Simulation summary

formula & symmetry & system & theory & remark & result \\
\hline
layered hexagonal AlN doped with 16.7 cat% In, held flat & - & pinned to the wurtzite polymorph's (0001) surface mesh, biaxial in-plane strain of +2%, cation disorder from a single Al40In8N48 SQS & r²SCAN+rVV10 & - & average AIM (Bader) charge of Al 2.52 e; average AIM (Bader) charge of In 1.65 e; average AIM (Bader) charge of N -2.37 e \\
HfF4 (100) surface & - & ligand transfer F* + TiCl4 → Cl* + TiFCl3, which hands Cl to a top Hf atom (originally bonded to 6 F), 1.52 nm² surface cell & HSE06-D3(BJ)//r²SCAN+rVV10 & not checked against measurements & adsorption energy E_ads prior to reaction, with negative values for exothermic adsorption -0.97 eV; reaction energy ΔE = E(separated products) − E(separated reactants) 0.01 eV; ΔE from separated reactants to adsorbed products, prior to desorption -0.62 eV; desorption energy (E_des) of the gas-phase product 0.63 eV \\
the aqueous equilibrium [WO2(OH)2(H2O)2] + C2H2O4 ⇌ [WO(C2O4)(OH)2(H2O)] + 2 H2O & - & ligand, in any protonation state: oxalate & r²SCAN-D4/SMD//B3LYP-D4 with 12 explicit outer waters & not checked against measurements, and ωB97M-V/SMD's mean absolute error on binding constants is 1.8 log units; a species often fell apart among outer waters & log10(Keq) at T = 25 °C 4.5 \\
Ta(N(CH3)2)(NH)* → Ta(NH)* + N(CH3)2* on the N-terminated ε-TaN(10-11) surface & - & - & optB88-vdW//rev-vdW-DF2 & the same calculation in rev-vdW-DF2 missed its lab check & activation energy from the adsorbed reactant 0.77 eV \\
the reaction TaF3* → TaF2* + F* on Al-terminated Al3Ta(110) & - & - & RPBE//rev-vdW-DF2 & this method puts whole depositions too far uphill & reaction energy for separately adsorbed reactants and products -0.01 eV \\
metathesis reaction WO2Cl2 + Si2H6 → WH(O)2Cl + SiH3SiH2Cl in the gas phase & - & - & ωB97X-D3(BJ) & - & ΔS‡(298 K, 1 bar) relative to separated reactants on the singlet surface -164.1 J/(mol K); ΔZPVE from the separated reactants to the singlet TS 6.3 kJ mol⁻¹ \\
Pd & Fm-3m & CTB on (111), biaxially compressed by 2% in the plane & LDA on r²SCAN geometries & not checked against measurements & planar fault energy 71.4 mJ/m² \\
amorphous Al2O3 with 7.2 OH per 100 Å² of surface & - & inhibitor layer of (dimethylamino)dimethyl(3,3,3-trifluoropropyl)silane (bound by SiMe2(C2H4CF3)(NMe2) + H* → SiC5H10F3* + C2H7N), 1.11 nm² supercell & HSE06-D3(BJ)//r²SCAN+rVV10 & r2SCAN+rVV10 missed its lab check on layers' densities and losses; one patch of a glass that a learned potential made; the slab has a lower form & mean reaction energy of the molecules added between 0 and 0.9 per nm² -1.27 eV; mean reaction energy of the molecules added between 0.9 and 1.8 per nm² -1.42 eV; mean reaction energy of the molecules added between 1.8 and 2.7 per nm² -0.88 eV \\
protolysis reaction Rh(CH2CHCH2)3(g) + CH3CH(CH3)OH(g) → Rh(CH3CH(CH3)O)(CH2CHCH2)2(g) + CH3CHCH2(g) & - & - & transition-state theory with Eckart tunneling on ωB97M-V//ωB97X-D3(BJ) & this method missed its lab check on rates & log10(k∞/cm³ molecule⁻¹ s⁻¹) at 100 °C -24.5; log10(k∞/cm³ molecule⁻¹ s⁻¹) at 200 °C -22.8; log10(k∞/cm³ molecule⁻¹ s⁻¹) at 300 °C -21.6; log10(k∞/cm³ molecule⁻¹ s⁻¹) at 400 °C -20.8 \\
wurtzite AlN with Sc on 33.3% of the cation sites, with the dopants confined to every second basal plane & - & stress-free, Al32Sc16N48 cell, uniform polarization reversal through the layered hexagonal structure & r²SCAN & - & spontaneous polarization Ps (half the switched charge along c) 115.5 μC cm⁻² \\
IrSn4 & Ccce & r2SCAN structure, axes c < a < b & LAK + Boltzmann transport with a constant mean free path & the same calculation in r2SCAN missed its lab check & ordinary Hall coefficient R0 at 295 K in a weak field parallel to a (negative for electron-like carriers) 7.34 ×10⁻¹⁰ m³/C; ordinary low-field Hall coefficient RH for B ∥ b at 295 K (negative for electrons) 4.40 ×10⁻¹⁰ m³/C; low-field ordinary Hall coefficient RH at 295 K for B ∥ c 6.87 ×10⁻¹⁰ m³/C; direction-averaged ordinary low-field Hall coefficient RH at 295 K (negative for electrons) 6.21 ×10⁻¹⁰ m³/C \\
gaseous GaH3(OH2) & - & name: aquatrihydridogallium & PBE0-D3(BJ)//ωB97X-D3(BJ) & not checked against measurements & VIE 10.14 eV; IE_ad 9.05 eV; adiabatic electron affinity (AEA) with the anion as a loose complex of fragments 0.31 eV; vertical photodetachment energy of the anion (loosely associated fragments) 1.44 eV \\
Si(100)-(2×1) surface with every surface dimer terminated by one F per atom & - & etch step F2(g) → F (on a further Ge and a further Si) + F (on a further Si), with the surface's Ge-Si parted (the first reaction of F2 near the Si-Ge back bond of (*Ge)SiF3; once the site has reacted with 2 F2; Ge in place of three of the site's Si neighbours), 1.18 nm² surface cell & transition-state theory on RPBE//r²SCAN+rVV10 & r2SCAN+rVV10 missed its lab check on barriers; a lower path may exist; another bond may react more easily; the saddle may be that of another motion & log10 of the reaction rate per free site (s⁻¹) from the gas at 1 Torr and 25 °C -5.5; log10 of the reaction rate per free site (s⁻¹) from the gas at 1 Torr and 250 °C -1.8; log10 of the reaction rate per free site (s⁻¹) from the gas at 1 Torr and 600 °C 0.3 \\
N occupying the oxygen site in amorphous 2:1:3 In-Ga-Zn oxide & - & where the host O atom was bonded to In at 2.10, 2.10 and 2.26 Å and to Zn at 2.17 Å & DD-PBE0 & a learned potential made the glass; not checked against measurements, and a related check on crystals missed; one site in one model & charge-state transition level (+/−) under the CBM 0.84 eV; charge-state transition level (+/−) referenced to the VBM 2.21 eV \\
reactant complex of the gas-phase abstraction Ir(EtCp)(chd) + CH3 → Ir(cyclo[CH2CHCHCHCHCH])(EtCp) + CH4 & - & doublet; chd: 1,3-cyclohexadiene & PW6B95-D3(BJ)//ωB97X-D3(BJ) & not checked against measurements & relative enthalpy ΔH at 298 K (isolated reactants taken as zero) -2.7 kJ mol⁻¹ \\
α-quartz SiO2 & - & mercury at the silicon position (Hg_Si), lowest-energy configuration for each charge state & r²SCAN & not checked against measurements & charge-state transition level (−/2−) referenced to the VBM 3.20 eV; rate of change with pressure of ET − EV for the (-1/-2) level 4 meV/GPa; d(EC − ET)/dp, -1/-2 level 89 meV/GPa \\
bare Mo(110) versus methylated amorphous SiO2 (a model of SiOCH), with 2.8 Si-CH3 and 1.4 OH per nm² & - & initial uptake of MoCl5 after the inhibitor bis(dimethylamino)dimethylsilane (100 Pa; a layer with a one-molecule gap in each cell wherever it stays, which leaves SiOCH with none), precursor at 10 Pa & transition-state theory on r²SCAN+rVV10 (no better than guessing on published processes) & this method missed its lab check on sticking probabilities; first steps on ideal surfaces, not a film's selectivity; one patch of a glass that a learned potential made; the slab may have a lower form; this approach missed its lab check on selectivity; uptake on Mo(110) is rough & base-10 logarithm of the uptake rate on Mo(110) relative to SiOCH at 250 °C 3.3; base-10 logarithm of the uptake rate on Mo(110) relative to SiOCH at 400 °C 3.7; base-10 logarithm of the uptake rate on Mo(110) relative to SiOCH at 550 °C 3.9 \\
amorphous HfO2 with 6.7 OH per 100 Å² of surface & - & reaction C3H9OSi* + H2O → C3H10OSi + OH* at a full inhibitor layer of (diethylamino)trimethylsilane (bound by SiMe3(NEt2) + H* → SiC3H9* + C4H11N; 2.5 per nm²), 1.19 nm² supercell, gas pressure 10 Pa & transition-state theory on optB88-vdW//r²SCAN+rVV10 & r2SCAN+rVV10 missed its lab check on layers' densities and losses; one patch of a glass that a learned potential made & Arrhenius activation energy of the surface reaction starting from the adsorbed state at 250 °C 0.77 eV; log10 of the forward rate constant from the adsorbed state (s⁻¹) at 250 °C 4.6; log10 of the reverse rate constant in s⁻¹ at 250 °C 12.3; decadic logarithm of the reaction probability per incident molecule at 250 °C -4.5 \\
gaseous Mo(EtCp)(CO)(NO) & - & name: carbonyl(ethylcyclopentadienyl)(nitrosyl)molybdenum & r²SCAN-D4//ωB97X-D3(BJ) & - & electronic energy difference (triplet minus singlet) 0.26 eV \\
the gas-phase reaction TaCl4(OCH2CF3) → TaCl4 + OCH2CF3 & - & - & a collision-limit estimate on CCSD(T)//PBE0-D3(BJ) & not checked against measurements & log10 of the upper-bound first-order rate constant (s⁻¹) in the high-pressure limit at 200 °C -24.1; log10 of the upper-bound first-order rate constant (s⁻¹) in the high-pressure limit at 300 °C -16.4; log10 of the upper-bound first-order rate constant (s⁻¹) in the high-pressure limit at 400 °C -11.0 \\
Al–Ti co-doped polar o-phase HfO2 (Pca2_1) with Al on 6.25% and Ti on 3.12% of cation sites, compensated by vacancies on 1.56% of O sites & - & zero external stress, one Hf29Al2TiO63 SQS supercell, one domain, index 1 for the long axis and 3 for the polar axis, pointing along P relative to fluorite & HSE06 & not checked against measurements; uncertain, as one strain is very soft & piezoelectric coefficient d33 -1.8 pm/V; piezoelectric coefficient d31 -9.1 pm/V; piezoelectric coefficient d32 -1.8 pm/V; piezoelectric coefficient d15 -10.2 pm/V; piezoelectric coefficient d24 12.8 pm/V \\
R3m-structured InGaZnO4 with 7.7×10²⁰ Sn atoms per cubic centimeter in place of 6.25% of its In atoms & - & crystal with separate Ga and Zn layers, neutral dopants in a periodic supercell, undoped r2SCAN lattice parameters, without SOC & TASK on r²SCAN geometries & not checked against measurements & penetration of the Fermi level into the conduction band 0.908 eV \\
the reaction CH3C(C)CH3* → CH3C(C)CH2* + H* on Ru(0001) & - & - & harmonic transition-state theory on r²SCAN+rVV10//rev-vdW-DF2 & the same calculation in rev-vdW-DF2 missed its lab check on barriers & log10(k1/s⁻¹), forward step, T = 200 °C 6.3; log10(k1/s⁻¹), forward step, T = 300 °C 7.4; log10(k1/s⁻¹), forward step, T = 400 °C 8.2; log10 of the reverse reaction rate per site in s⁻¹ at unit coverages and 300 °C 3.3 \\
NbOI2-type phase of monolayer NbOI2 & - & at -2% strain along the metal-oxygen chain axis with the other axis held, in a form with no polar shift, on the polar form's lattice & PBEsol & not checked against measurements; it has no polar well & E − E_polar 0.0 meV per 8-atom cell \\
cyclo[CH(CH2CH3)CH2CH2CH2CH2] adsorbed on Rh(111) & - & - & rev-vdW-DF2 & this method missed its lab check & binding energy to the surface (negative if bound) -0.88 eV; reaction energy of formation from gaseous CH4 and gaseous H2 3.76 eV \\
interstitial O2 molecule in amorphous In-Ga-Zn oxide (In:Ga:Zn = 10:1:1) & - & averaged over sites lining the voids & HSE06 & a learned potential made the glass; not checked against measurements, and a related check on crystals missed & charge-state transition level (0/2−) under the CBM 0.36 eV; charge-state transition level (0/−) under the CBM 0.44 eV; charge-state transition level (−/2−) under the CBM 0.36 eV \\
initially bare anatase TiO2(101), after replacing 0.9 O per nm² by 2 F each & - & 1.16 nm² cell & r²SCAN+rVV10 & - & number of back bonds broken in the simulation cell 0.0 \\
amorphous Si3N4, surface groups: 4.3 NH2/nm² + 4.3 NH/nm² & - & reaction [C2H3O2]* + Hf(MeCp)2Me2 → Me* + [C2H3O2]Hf(MeCp)2Me (Hf(MeCp)2Me2 = dimethylbis(methylcyclopentadienyl)hafnium) at a full inhibitor layer of acetic acid (bound by AcOH + NH2* → C2H3O2* + NH3; 4.3 per nm²), less one molecule per cell,, 1.16 nm² supercell & HSE06-D3(BJ)//r²SCAN+rVV10 & not checked against measurements; from a constrained structure, not a true saddle; its edge-sharing tetrahedra may be unusually reactive; one patch of a glass that a learned potential made; the slab has a lower form & ΔETS (vs. separated reactants) 0.80 eV \\
ferroelectric o-phase (Pca21) Hf0.5Zr0.5O2 (001) layer between two grounded Mo (110) contacts & - & sharp-interface monodomain model, 8 cation planes, ordered alloy supercell, Mo (bcc, Im-3m) strained to the film's in-plane cell, cubic fluorite reference for P & TASK on r²SCAN+rVV10 geometries & the same calculation in HSE06 missed its lab check & electron Schottky barrier height with polarization pointing away from the interface 1.94 eV; electron barrier height for polarization directed toward the interface 1.72 eV; p-type SBH (polarization away from the interface) 3.40 eV; p-type SBH (polarization into the interface) 3.62 eV \\
interstitial F in amorphous In-Zn oxide (In:Zn = 1:3) & - & mean over 4 sites with 1 In + 2 Zn around the defect's anion, Fermi level at the conduction band minimum, against ½F2 & HSE06 & a learned potential made the glass; not checked against measurements & defect formation energy E^f[X^q] for q = -1 -2.84 eV \\
clean Mo(110) & - & reaction MoO2Cl2 → MoO2Cl* + Cl* at a full inhibitor layer of 1,2,4-triazole (bound by triazole → C2H3N3*; 2.6 per nm²), 1.54 nm² supercell & optB88-vdW//r²SCAN+rVV10 & not checked against measurements & ΔETS (vs. separated reactants) -1.22 eV; reaction barrier from the adsorbed state 1.34 eV; energy of the adsorbed products relative to the separated reactants -2.66 eV \\
(Mg, Ta)-codoped t-HfO2 (P42/nmc) with dopants on 6.25% and 12.5% of cation sites, respectively & - & fully relaxed, single Hf26Ta4Mg2O64 SQS & LDA & the same calculation in r2SCAN+rVV10 missed its lab check; the tetragonal cell is distorted, and is tetragonal only on average; functionals disagree widely & average clamped static dielectric constant 40.3; lowest principal low-frequency permittivity at constant strain, electronic plus ionic 19.5; intermediate principal low-frequency dielectric constant at constant strain, ionic plus electronic 43.7; largest principal static dielectric constant at fixed strain 57.7 \\